Relaxed structures from a DFT study of an O vacancy near the interface of monoclinic ZrO2(001) on amorphous SiO2

They can include metastable forms and reference structures, such as a clean host or a free molecule. Learned potentials proposed many of the starting structures, and made any amorphous part.

A periodic cell (O355Si78Zr100, charge -1, net moment 1 μB), relaxed in HSE06:
533
Lattice="11.6852 11.6515 0 -11.4247 11.6515 0 0 0 26.6745" pbc="T T T"
O 8.02 9.035 0.023
O -0.947 1.85 0.13
O 0.548 4.125 0.082
O 2.9 8.7 0.118
O -3.534 8.922 0.127
O -8.061 11.431 0.108
O 3.431 11.428 0.069
O 0.683 15.797 0.125
O 3.04 20.377 0.123
O 1.154 6.804 0.211
O -0.85 13.542 0.174
O 6.369 15.834 0.349
O 1.341 18.469 0.259
O -5.193 15.831 0.358
O 0.602 9.384 0.523
O -8.615 13.965 0.549
O 0.697 21.008 0.472
O -1.823 5.361 0.553
O 7.623 11.96 0.64
O 2.927 13.96 0.554
O -1.698 16.961 0.645
Zr -5.8 11.499 0.692
Zr 5.758 11.473 0.66
O -3.911 11.935 0.663
O -6.103 7.094 0.834
O 5.551 7.058 0.78
Zr 3.65 6.853 0.998
Zr -1.466 9.088 0.998
Zr 3.654 18.473 1.034
Zr -1.413 20.643 0.977
Zr 0.805 2.258 1.264
Zr -3.715 4.514 1.28
Zr 0.929 13.926 1.274
Zr -3.574 16.175 1.28
Zr 9.332 12.42 1.414
Zr -6.63 14.885 1.435
Zr 4.915 14.866 1.425
Zr -2.231 12.456 1.451
Zr 0.152 5.648 1.608
Zr 7.009 8.023 1.623
Zr -9.139 10.188 1.572
Zr 2.438 10.196 1.564
Zr 0.255 17.294 1.645
Zr -4.69 8.051 1.69
O 3.687 4.956 1.81
O -10.217 11.976 1.807
O 1.335 11.98 1.808
O 8.527 14.362 1.846
O 3.814 16.573 1.81
O -5.635 9.82 1.915
O 5.975 9.799 1.863
O -3.05 14.36 1.877
O -0.822 7.428 2.039
O -0.63 19.073 2.106
O -1.355 10.791 2.439
O -5.923 13.121 2.397
O 5.642 13.133 2.393
O -3.756 6.225 2.488
O 10.194 10.805 2.453
O 0.919 3.824 2.574
O 3.327 8.446 2.586
O -8.25 8.458 2.606
O 1.05 15.468 2.606
O -3.6 17.829 2.552
O -2.856 8.736 2.748
O -0.63 1.767 2.775
O 8.696 8.734 2.799
O 3.935 11.048 2.767
O -7.666 11.052 2.811
O -0.502 13.412 2.796
O 1.905 17.972 2.846
O 1.716 6.328 2.851
O -5.075 15.689 2.881
O 6.504 15.699 2.869
O -1.14 5.173 3.257
O 1.274 9.828 3.288
O -3.228 12.218 3.33
O 8.314 12.217 3.302
O -7.866 14.535 3.269
O 3.698 14.52 3.272
O -0.974 16.826 3.329
O 1.383 21.475 3.292
O 5.957 7.634 3.476
O -5.617 7.656 3.528
Zr 2.659 4.668 3.736
Zr -1.97 7.039 3.742
Zr 4.935 9.41 3.724
Zr -11.217 11.656 3.685
Zr 0.361 11.659 3.693
Zr -4.213 13.977 3.744
Zr 7.348 13.964 3.721
Zr 2.794 16.3 3.749
Zr -6.674 9.437 3.776
Zr -1.834 18.686 3.768
Zr -7.425 12.724 4.046
Zr 4.15 12.706 4.039
Zr 1.806 8.015 4.146
Zr -2.811 10.395 4.122
Zr 8.759 10.404 4.114
Zr -0.604 3.396 4.181
Zr -5.177 5.748 4.198
Zr -0.467 15.038 4.209
Zr -5.041 17.41 4.193
Zr 1.918 19.662 4.158
O -9.471 12.445 4.447
O 2.1 12.433 4.445
O -2.613 3.062 4.549
O 4.373 5.432 4.52
O -4.833 10.111 4.501
O 6.738 10.104 4.494
O 4.509 17.077 4.526
O -0.221 7.622 4.601
O -2.482 14.71 4.566
O -0.081 19.254 4.644
O 1.307 3.677 5.138
O -3.279 5.99 5.148
O -0.93 10.653 5.075
O 10.631 10.655 5.088
O -5.533 12.986 5.069
O 6.033 12.987 5.06
O -7.89 8.325 5.192
O 3.678 8.324 5.173
O 1.448 15.318 5.158
O -3.142 17.636 5.183
O -0.301 1.482 5.38
O -2.502 8.448 5.416
O -7.121 10.804 5.385
O 4.447 10.795 5.357
O -0.154 13.12 5.391
O -4.743 15.448 5.442
O 6.809 15.457 5.433
O -2.361 20.094 5.438
O 2.106 6.123 5.452
O 2.238 17.766 5.462
O 1.385 9.057 5.939
O -7.806 13.726 5.938
O 3.76 13.716 5.936
O -0.973 4.437 5.99
O -3.202 11.405 5.963
O 8.353 11.42 5.954
O -0.836 16.064 6.027
O 1.512 20.714 5.952
O -5.545 6.66 6.089
O 6.01 6.674 6.08
Zr 1.61 1.746 6.322
Zr 6.347 11.046 6.319
Zr -5.211 11.05 6.332
Zr 1.753 13.395 6.33
Zr -3 4.088 6.386
Zr 3.974 6.409 6.41
Zr -0.597 8.684 6.381
Zr -2.87 15.74 6.402
Zr 4.101 18.057 6.421
Zr -0.467 20.331 6.403
Zr -1.44 12.07 6.741
Zr 10.114 12.074 6.738
Zr -6.068 14.423 6.744
Zr 5.49 14.423 6.74
Zr 0.784 5.105 6.813
Zr -3.788 7.409 6.82
Zr -8.418 9.735 6.775
Zr 3.15 9.734 6.753
Zr 0.917 16.753 6.831
Zr -3.653 19.056 6.829
O -9.382 11.542 7.086
O 2.179 11.535 7.08
O 4.421 4.577 7.189
O -4.762 9.201 7.151
O 6.8 9.203 7.15
O -2.362 13.907 7.193
O 9.194 13.916 7.186
O 4.546 16.224 7.19
O -0.132 6.912 7.278
O 0.005 18.56 7.303
O -0.594 10.37 7.674
O -5.178 12.721 7.694
O 6.378 12.721 7.687
O -0.466 22.028 7.684
O 1.656 3.395 7.751
O -2.922 5.715 7.807
O -7.526 8.035 7.805
O 4.033 8.037 7.793
O 1.791 15.04 7.763
O -2.788 17.363 7.829
O 0.121 1.294 7.999
O -6.709 10.602 7.976
O 4.845 10.602 7.962
O 0.257 12.939 8.003
O -4.325 15.302 8.047
O 7.228 15.304 8.038
O 2.487 5.962 8.079
O -2.105 8.253 8.086
O 2.62 17.61 8.09
O -1.97 19.902 8.101
O 2.023 9.375 8.528
O 2.149 21.029 8.544
O -2.539 11.734 8.558
O 9.013 11.738 8.555
O -7.12 14.105 8.578
O 4.439 14.104 8.576
O -0.32 4.746 8.661
O -4.841 7.092 8.728
O 6.71 7.09 8.729
O -0.181 16.395 8.683
Zr -10.448 11.209 8.925
Zr 1.112 11.2 8.92
Zr 8.113 13.546 8.944
Zr 3.352 4.247 9.015
Zr -5.831 8.883 8.986
Zr 5.725 8.884 8.978
Zr -3.439 13.543 8.952
Zr 3.484 15.893 9.022
Zr -1.234 6.568 9.118
Zr -1.101 18.218 9.134
Zr -6.684 12.262 9.317
Zr 4.873 12.259 9.309
Zr 0.16 2.926 9.412
Zr -2.102 9.924 9.385
Zr 9.454 9.93 9.386
Zr 0.293 14.57 9.419
Zr -4.393 5.254 9.466
Zr 2.512 7.626 9.473
Zr -4.261 16.906 9.477
Zr 2.643 19.276 9.487
O -8.69 11.9 9.713
O 2.866 11.898 9.707
O -4.092 9.6 9.785
O 7.465 9.599 9.783
O -1.835 2.444 9.935
O -1.704 14.091 9.943
O -6.276 16.581 9.916
O 5.28 16.584 9.915
O 0.538 7.168 9.96
O 0.673 18.816 9.977
O -0.225 10.222 10.232
O -0.094 21.877 10.238
O 2.024 3.207 10.349
O -4.795 12.507 10.295
O 6.761 12.507 10.288
O -2.539 5.418 10.441
O -7.115 7.807 10.431
O 4.438 7.807 10.423
O 2.156 14.856 10.355
O -2.408 17.071 10.462
O 0.481 0.992 10.608
O -6.356 10.303 10.565
O 5.199 10.303 10.555
O 0.614 12.638 10.608
O -4.017 14.966 10.582
O 7.536 14.966 10.574
O 2.865 5.633 10.673
O 2.998 17.282 10.682
O -1.772 7.956 10.799
O -1.637 19.606 10.809
O 2.12 8.923 11.136
O -7.072 13.286 11.11
O 4.484 13.283 11.104
O 2.252 20.573 11.149
O -2.518 11.043 11.185
O 9.037 11.044 11.184
O -0.22 3.913 11.297
O -0.087 15.554 11.311
Zr -2.269 3.661 11.636
O -4.801 6.191 11.592
Zr -9.083 12.865 11.579
Zr 2.473 12.863 11.576
Zr -2.136 15.308 11.647
O -4.675 17.843 11.589
Zr 4.748 5.972 11.668
Zr -4.431 10.54 11.661
Zr 7.125 10.536 11.656
Zr 4.882 17.622 11.673
Zr 0.113 8.319 11.755
Zr -5.25 13.874 11.829
Zr 6.306 13.871 11.821
Zr 0.245 19.968 11.768
Zr -7.685 9.545 11.932
Zr 3.868 9.544 11.922
Zr -0.722 11.629 11.882
Zr 10.833 11.63 11.882
Zr 1.569 4.628 12.068
Zr 1.699 16.278 12.076
O -3.953 8.839 12.443
O 7.605 8.836 12.438
O -8.507 11.234 12.383
O 3.048 11.23 12.379
Zr -3.078 7.102 12.466
O -6.387 15.526 12.545
O 5.168 15.524 12.54
Zr -2.946 18.748 12.463
O 1.472 6.938 12.602
O 1.605 18.585 12.611
O -0.468 9.916 12.736
O -0.34 21.569 12.74
O 2.57 2.916 12.904
O -4.182 12.34 12.932
O 7.374 12.341 12.926
O -1.734 13.292 12.891
O 9.822 13.297 12.883
O 2.701 14.563 12.904
O -7.543 7.791 13.05
O 4.007 7.794 13.044
O -2.121 4.977 13.149
O -6.062 10.611 13.138
O 5.497 10.609 13.129
O -3.752 14.741 13.092
O 7.803 14.744 13.082
O -10.744 12.272 13.224
O 0.813 12.271 13.222
O -1.988 16.622 13.16
O 3.308 5.459 13.308
O -0.986 7.118 13.254
O 3.443 17.107 13.314
O -0.855 18.765 13.263
Si 2.726 6.947 13.617
O 4.925 13.255 13.648
Si -7.394 14.77 13.591
Si 4.163 14.765 13.586
Si 2.862 18.595 13.622
O 0.479 4.833 13.68
O -6.633 13.26 13.657
Si -3.139 13.367 13.703
Si 8.417 13.371 13.695
O 0.611 16.483 13.692
Si -0.879 5.622 13.987
Si -0.748 17.271 13.998
O 1.585 9.876 14.313
Si -6.38 11.711 14.279
Si 5.18 11.708 14.27
O 1.717 21.528 14.312
O -3.394 7.008 14.459
Si -10.742 11.336 14.528
Si 0.817 11.338 14.527
O -3.272 18.656 14.453
O 2.295 7.458 15.097
O -0.685 11.068 15.124
O 10.865 11.062 15.122
O -7.631 11.167 15.103
O 3.929 11.162 15.093
O -7.473 15.233 15.094
O 4.084 15.22 15.089
O 2.431 19.109 15.101
O -3.232 13.345 15.329
O 8.325 13.349 15.32
O -5.29 11.902 15.444
O 6.268 11.902 15.436
O -1.038 5.401 15.589
Si 1.633 8.856 15.586
O -0.912 17.049 15.6
Si 1.761 20.505 15.583
O 9.072 9.148 15.683
O -2.475 9.156 15.678
O -9.934 11.997 15.789
O 1.629 11.998 15.786
Si -3.213 7.711 15.883
Si -3.099 19.357 15.879
O 0.104 8.732 16.079
Si -1.093 9.843 16.113
O 0.229 20.374 16.062
Si -0.966 21.485 16.108
Si -8.641 11.185 16.343
Si 2.924 11.186 16.336
Si -4.537 13.038 16.293
Si 7.022 13.037 16.285
O 6.879 7.908 16.549
O -5.436 14.384 16.523
O 6.122 14.382 16.522
O -4.655 7.909 16.562
Si -6.828 15.235 16.56
Si 4.731 15.236 16.553
O -9.041 9.643 16.701
O 2.525 9.643 16.698
O 4.748 5.143 16.932
O 4.884 16.801 16.907
Si -1.167 5.861 17.13
O -2.385 6.916 17.057
Si -1.059 17.511 17.14
O -2.288 18.552 17.057
O -7.941 14.573 17.515
O 3.616 14.585 17.513
O 0.217 6.551 17.612
O -1.22 10.429 17.596
O 10.346 10.416 17.595
O -8.024 11.93 17.622
O 3.546 11.938 17.608
O 0.308 18.227 17.623
O -6.905 7.731 17.712
O 4.655 7.722 17.749
O -4.215 12.408 17.745
O 7.353 12.402 17.733
Si -5.409 8.364 17.897
Si 6.153 8.357 17.902
O -5.201 9.957 17.999
O 6.359 9.951 17.995
Si 4.353 17.844 18.032
Si 4.243 6.18 18.074
O -1.42 4.701 18.277
O 2.665 6.075 18.331
O -1.297 16.356 18.295
O 2.771 17.747 18.257
Si -8.362 13.308 18.409
Si 3.2 13.312 18.398
O 1.631 13.313 18.747
O 1.495 1.67 18.759
Si -4.487 11.177 18.791
Si 7.078 11.172 18.78
Si 1.199 6.431 18.884
Si 1.323 18.092 18.865
Si -1.427 10.719 19.156
Si 10.134 10.71 19.153
O 6.713 7.749 19.309
O -4.879 7.753 19.314
O 5.049 5.712 19.39
O -3.031 10.814 19.428
O 8.531 10.805 19.42
O 5.121 17.377 19.369
O -0.641 12.077 19.526
O 10.914 12.072 19.522
O 1.243 7.812 19.701
O -7.438 13.376 19.714
O 4.126 13.382 19.702
O 1.389 19.464 19.695
Si -0.763 4.413 19.765
O 0.612 5.269 19.843
Si -0.619 16.069 19.774
O 0.763 16.918 19.826
Si 0.378 1.477 19.92
O 6.015 11.527 19.942
Si 0.517 13.129 19.913
O -0.746 9.534 20.03
O -5.552 11.523 19.956
O -0.61 21.179 20.03
O -0.397 2.877 20.062
O -0.251 14.53 20.057
Si -5.398 6.487 20.173
Si 6.21 6.491 20.19
O -4.161 5.495 20.408
O -9.738 10.206 20.529
O 1.818 10.211 20.516
O -3.97 17.17 20.451
Si 0.696 9.03 20.582
Si 0.831 20.672 20.582
Si -6.6 12.465 20.743
Si 4.967 12.468 20.724
O -1.747 4.847 20.977
O -1.573 16.498 21.01
O -10.253 12.639 21.267
O 1.317 12.643 21.257
Si -3.205 5.029 21.622
O -6.07 6.884 21.6
O 5.536 6.897 21.614
Si 2.221 11.329 21.634
O -7.75 11.655 21.594
O 3.822 11.653 21.571
O -5.634 13.44 21.579
O 5.93 13.441 21.565
Si -9.353 11.325 21.652
Si -3.03 16.672 21.668
O 0.534 8.606 22.14
O -6.124 15.939 22.125
O 5.377 15.929 22.107
O 0.664 20.232 22.135
O -3.634 15.239 22.208
O 7.883 15.268 22.214
Si -5.15 14.692 22.457
Si 6.372 14.701 22.451
Si 5.122 5.788 22.721
Si 5.19 17.427 22.704
O -3.216 6.209 22.755
O -3.036 17.812 22.836
O -9.826 10.688 23.09
O 1.776 10.699 23.079
O 3.618 5.896 23.239
O 3.694 17.54 23.241
Si 0.781 9.454 23.498
Si 0.896 21.062 23.505
O -5.503 5.941 23.968
O -5.34 14.146 23.978
O 6.174 14.161 23.97
O -5.334 17.597 24.002
Si -4.082 6.672 24.066
O -0.623 9.999 24.056
Si -3.906 18.322 24.134
O -0.525 21.524 24.104
O -4.309 8.249 24.316
O 7.265 8.267 24.27
O 1.733 4.723 24.445
O 10.419 12.345 24.409
O -0.194 3.008 24.507
O 8.399 10.557 24.491
O -1.22 12.43 24.458
O 1.791 16.421 24.483
O -3.14 10.503 24.575
O -0.212 14.799 24.572
Si 3.246 5.207 24.665
O 1.355 8.505 24.672
O -7.863 13.116 24.679
O 3.653 13.121 24.666
Si 3.32 16.868 24.678
O 1.51 20.109 24.66
O -0.745 5.531 24.843
Si -1.628 10.917 24.904
Si 9.918 10.875 24.898
Si -6.585 14.111 24.988
Si 4.926 14.117 24.98
O -7.246 15.575 25.02
O 4.254 15.576 25.012
O -0.618 17.396 25.04
Si 0.352 4.393 25.15
Si 0.398 16.17 25.221
Si -0.333 1.628 25.294
Si 7.372 9.559 25.271
Si -0.276 13.388 25.315
O -3.312 6.084 25.366
Si -4.158 9.501 25.359
O -3.186 17.803 25.487
O 6.029 10.346 25.685
O 1.24 12.844 25.735
O 3.459 6.236 25.836
O -5.491 10.294 25.775
O -10.259 12.744 25.755
O 3.594 17.888 25.846
Si -1.773 6.261 25.854
O -1.34 7.777 26.084
Si -8.627 12.767 26.072
Si 2.878 12.783 26.055
Si -1.668 18.166 26.104
Si 1.4 8.284 26.273
Si 1.553 19.939 26.269
O -6.164 13.509 26.448
O 5.361 13.518 26.436
O -1.49 10.876 26.52
O 10.025 10.873 26.511
